First-principles data

rhombohedral barium gold nitride Ba2AuN [R3m] by PBEsol+D3(BJ) → calculated min. direct gap 0.916 eV
triclinic AlBrF [P-1] by GW (G₀W₀@PBEsol) → calculated min. direct gap 5.315 eV
tetragonal Lu3O4I [P4/mmm] by LDA → calculated min. direct gap 1.328 eV
hexagonal LiNaB2C2 [P-6m2], [0001] axis strained uniaxially by +2% by HSE06@PBE → calculated min. direct gap 1.828 eV
orthorhombic Cl [Cmce] by GW (G₀W₀@HSE06) → calculated min. direct gap 7.062 eV
triclinic C14H16Cl2N2O6 [P-1], under an applied pressure of 2 GPa by B1WC → calculated min. direct gap 2.524 eV
monoclinic K2MgSiTeSe3 [Cm], using the MgTl2SiTeSe3 cell parameters by PBEsol → calculated min. direct gap 2.200 eV
CsK2Ag3C6 [C2/m] by evGW0@r²SCAN → calculated min. direct gap 4.787 eV
Ba2SrRuS6 [I4/m] by mBEEF → calculated min. direct gap 0.663 eV
hexagonal tungsten molybdenum selenide WMo2Se6 [P-6m2], biaxially strained by +3% in the (0001) plane, cell otherwise fixed by HSE06+D3 → calculated min. direct gap 1.450 eV, harmonic mean of the directional hole effective masses 0.884 m0, strain energy 25.65 meV atom⁻¹, average in-plane stress (σ_xx + σ_yy)/2 (tensile > 0) 6.353 GPa
C6H5IN2 [P-1] by rVV10 → calculated min. direct gap 1.175 eV
rhombohedral SnGe3Se2Te2 [R3m], [1-100] axis strained uniaxially by -0.75% by HSE06 → calculated min. direct gap 0.734 eV